Compound; Symmetry; Theory; Result
Nb2VCr21; C2/m; r²SCAN; "mean V–neighbor distance (8 nearest neighbors) 2.488 Å; mean Nb–neighbor distance (8 nearest neighbors) 2.536 Å"
NbV2Cr21; C2/m; r²SCAN; "mean V–neighbor distance (8 nearest neighbors) 2.480 Å; mean Nb–neighbor distance (8 nearest neighbors) 2.527 Å"
NbV7W6; Pm; GGA-PBEsol; "mean V–neighbor distance (8 nearest neighbors) 2.654 Å; mean Nb–neighbor distance (8 nearest neighbors) 2.682 Å"
Ta2V6Pd; Immm; r²SCAN; mean V–neighbor distance (8 nearest neighbors) 2.634 Å
Ta9V3Nb2; P1; r²SCAN; mean V–neighbor distance (8 nearest neighbors) 2.784 Å